Calculated properties

La4GeP2 (space group No. 63), (110) face, t_film = 8.1 Å / HSE / WF 2.34 eV